Calculated properties

Within r2SCAN+rVV10, Y8ZnTe4Se3 in R-3m (remark: metallic, and in good metals electrons carry most of the heat) is found to have a K/G of 1.77, a longitudinal wave velocity of 4.50 km/s, a shear-wave speed c_s of 2.55 km/s, an average sound velocity of 2.84 km/s, a Debye characteristic temperature of 283 K and a minimum phonon thermal conductivity of 0.60 W m-1 K-1.

Within r2SCAN+U, MnSn2O6 in No. 136 is found to have a K/G of 2.02, a longitudinal wave velocity of 7.47 km/s, a shear-wave speed c_s of 4.08 km/s, an average sound velocity of 4.55 km/s, a Debye characteristic temperature of 606 K and a minimum phonon thermal conductivity of 1.7 W m-1 K-1.

V2Ir3Pt3 in No. 6 was studied in r²SCAN (remark: metallic, and in good metals electrons carry most of the heat), where its K/G equals 2.27, its longitudinal wave velocity equals 5.09 km/s, its shear-wave speed c_s equals 2.68 km/s, its average sound velocity equals 3.00 km/s, its Debye characteristic temperature equals 369 K and its minimum phonon thermal conductivity equals 0.99 W m-1 K-1.

Within r²SCAN, YPt3Zn2 in No. 191 (remark: metallic, and in good metals electrons carry most of the heat) is found to have a K/G of 2.11, a longitudinal wave velocity of 4.57 km/s, a shear-wave speed c_s of 2.46 km/s, an average sound velocity of 2.75 km/s, a Debye characteristic temperature of 316 K and a minimum phonon thermal conductivity of 0.79 W m-1 K-1.